Calculated properties

KCo<sub>2</sub>O<sub>4</sub>H (P-3m1) / DFT (r2SCAN) / density: 4.98 g/cm3 / cohesive energy: 4.32 eV per atom
Ba<sub>2</sub>ThSnO<sub>6</sub> (C2/m) / r²SCAN+rVV10 / density: 7.46 g/cm3 / energy relative to competing phases: 32 meV per atom / cohesive energy: 6.27 eV per atom
Zn<sub>2</sub>Al (P6<sub>3</sub>/mmc) / DFT (r2SCAN) / density: 5.86 g/cm3 / energy relative to competing phases: 23 meV per atom / cohesive energy: 2.16 eV per atom / total DOS at the Fermi energy: 0.25 per eV per atom
cubic perovskite CsMgCl3 (Pm-3m) / DFT (r2SCAN) / density: 3.34 g/cm3 / energy relative to competing phases: 25 meV per atom / cohesive energy: 3.51 eV per atom; vs expt.: CsMgCl3 (hexagonal, CsNiCl3 type, P63/mmc): density 3.07 g/cm³ (single crystal, directly measured density)
Ge(NH<sub>2</sub>)<sub>2</sub> (Cmc2<sub>1</sub>) / DFT (r2SCAN) / density: 2.54 g/cm3 / energy relative to competing phases: 66 meV per atom / cohesive energy: 3.48 eV per atom
LaReH<sub>9</sub> (P-6m2) / DFT (PBEsol) / density: 6.37 g/cm3 / total DOS at the Fermi energy: 0.35 per eV per atom
TaS<sub>3</sub> (P2<sub>1</sub>/m) / r²SCAN+rVV10 / density: 6.37 g/cm3 / energy relative to competing phases: 46 meV per atom / cohesive energy: 5.31 eV per atom / total DOS at the Fermi energy: 0.23 per eV per atom; vs expt.: TaS3 (phase not stated): density 5.959 g/cm³ (x-ray)
Pb<sub>2</sub>HgO<sub>2</sub>I<sub>2</sub> (C2/m) / r²SCAN+rVV10 / density: 8.34 g/cm3 / energy relative to competing phases: -36 meV per atom / cohesive energy: 3.13 eV per atom
antiperovskite Y<sub>3</sub>AlC / DFT (r2SCAN) / density: 4.35 g/cm3 / energy relative to competing phases: -92 meV per atom / cohesive energy: 5.25 eV per atom / total DOS at the Fermi energy: 0.09 per eV per atom
SrI<sub>2</sub> (Fm-3m) / r²SCAN+rVV10 / density: 4.48 g/cm3 / cohesive energy: 3.51 eV per atom; vs expt.: SrI2 (Pbca): density 4.55 g/cm³, cohesive energy 234.3 kcal/mol (298 K)
AlSeBr (Pnma) / r²SCAN+rVV10 / density: 3.74 g/cm3 / energy relative to competing phases: -26 meV per atom / cohesive energy: 3.77 eV per atom; vs expt.: AlSeBr (monoclinic, P21/m): density 2.98 g/cm³
CsB(OH)<sub>4</sub> (P4/n), NM calculation / DFT (r2SCAN) / density: 3.22 g/cm3 / cohesive energy: 4.39 eV per atom
TeCl (C2/m) / r²SCAN+rVV10 / density: 4.61 g/cm3 / energy relative to competing phases: 28 meV per atom / cohesive energy: 2.40 eV per atom
KSrPd<sub>3</sub>Au (R3m) / DFT (r2SCAN) / density: 8.64 g/cm3 / cohesive energy: 3.55 eV per atom / total DOS at the Fermi energy: 0.276 per eV per atom
LiCuO2 (C2/m), no spin / r²SCAN+U / density: 4.58 g/cm3
A15 Mo<sub>3</sub>Ga / DFT (r2SCAN) / density: 9.86 g/cm3 / energy relative to competing phases: -132 meV per atom / cohesive energy: 5.12 eV per atom / total DOS at the Fermi energy: 0.44 per eV per atom